Calculated properties

Crystal; System; Theory; Remark; Al-F separation at the saddle point (bond formed in the reaction) [Å]; Al-F distance at the transition state, a bond that the reaction breaks, shorter of two [Å]; Al-F distance at the transition state, a bond that the reaction breaks, longer of two [Å]; ν_imag of the transition state (lower bound) [1/cm]
Al(111) with its terrace covered by 8.2 F per nm²; etch step *AlF2 + *F → AlF3(g) (the Al is an adatom, and takes F from the terrace), 1.10 nm^2 surface supercell; r2SCAN+rVV10; "other bonds change too; the saddle may be that of another motion"; 3.16; 1.65; 4.56; 53